Computed values

Within r2SCAN+rVV10, BaFe2Se3 in Pm is found to have a phonon free energy at 50 K of 26 meV per atom, a phonon free energy at 100 K of 19 meV per atom, a phonon free energy at 200 K of -5 meV per atom, a phonon free energy at 298 K of -41 meV per atom, a phonon free energy at 600 K of -194 meV per atom and a phonon free energy at 1000 K of -457 meV per atom.